With PET-MAD-S 1.6+D3(BJ) (machine-learned potential), we obtain for orthorhombic Cd₂SeTe (Pmn2₁, #31) a bulk modulus of 44 GPa.
Calculations on W2MoCo3 (Pmm2) (+1.2% biaxial strain in the (010) plane) with DFT (r2SCAN) yield a d_max from Mo to its first coordination shell of 2.957 Å and a (010) out-of-plane strain of -1.718 %.